DFT results

r2SCAN meta-GGA run on Cs2Hg2Br2I3Cl (space group Pm), -0.8% uniaxial strain along [001] finished: mean electron mass = 0.62 m_e
OFR2 run on NbCu7 (space group #225), +1.6% (001) biaxial strain finished: calculated band gap = 0.00 eV
DFT (PBEsol) run on IrNi5 (space group #12), uniaxial [001] strain of -0.8% finished: volume = 11.0 Å³/atom
DFT (PBEsol) run on CsBe4Sb3 (space group #123), at the lattice parameters of CsBe4As3 finished: bulk modulus = 91 GPa
DFT (PBEsol) run on AgInGa5 (space group #123) (remark: without LO-TO splitting) finished: top optical phonon = 164 cm-1
HSE06 hybrid DFT run on Ca2CoAu3 (space group #12) finished: calculated band gap = 0.00 eV
HSE06 hybrid DFT run on Rb2KAu3Bi2 (space group #166), +4.5% shear deformation between [0001] and [11-20] finished: calculated band gap = 1.43 eV
DD-r2SCANH run on Pb3Be3S2Se4 (space group Cm), +1.5% uniaxial strain along [010] finished: onset of strong absorption (10 per μm) = 2.686 eV, reflectance at 589 nm = 25.29 %, refractive index at 589 nm = 3.023, extinction coefficient at 589 nm = 0.016, refractive index at 193 nm = 2.086, extinction coefficient at 193 nm = 2.047
DFT (PBEsol) run on Sc2NbSb (space group #123) finished: lowest optical phonon at the zone centre (negative if imaginary) = 135.7 cm⁻¹
CHGNet 0.3.0 (machine-learned potential) run on TiAlB4 (space group #191), +3% (11-20) biaxial strain, out-of-plane dimension fixed finished: energy relative to the unstrained cell = 15.82 meV/atom, mean in-plane stress, positive in tension = 9.477 GPa
GW (G0W0 from r2SCAN) run on Ba3ZnP2O (space group P4/mmm), at 3 GPa finished: calculated band gap = 1.18 eV
TASK run on YRhH6 (space group #166) finished: mean electron mass = 0.50 m_e
WC run on BaAu2O2 (space group #141) finished: energy of formation = -1.19 eV/atom
SevenNet-0 (machine-learned potential) run on Fe3In (space group #194) finished: bulk modulus = 98 GPa
r2SCAN meta-GGA run on ScFeMo4 (space group #12) finished: mean distance from the Fe site to its 8 nearest neighbours = 2.750 Å
r2SCAN meta-GGA run on CsGaSe3 (space group #9) (remark: doubtful) finished: mean electron mass = 0.99 m_e